Computed values

compound & space group & functional & computed energy band gap [eV] \\
\hline
α-LiAlO2 & R-3m & HSE & 8.47 \\